| formula | symmetry | functional | remark | E_mix (ref. SnSi₃O₈ and SnHf₃O₈, both Immm) [meV/atom] |
|---|---|---|---|---|
| HfSnSi₂O₈ | Imm2, No. 44 | DFT (PBEsol) | doubtful: it includes the strain energy of another functional's geometry | 61.77 |